Computed values

Task: estimate the DFT (PBEsol) result for substitutional Al on the Fe site (site 5 of 8) in NiCoFe8 (space group P3m1) (12.5% Al doping) (remark: doubtful).
Answer: a 2.477 Å, lattice parameter c 19.53 Å, average nearest-neighbor distance at the 12-coordinate dopant site 2.489 Å and change in average atomic volume 4.308 %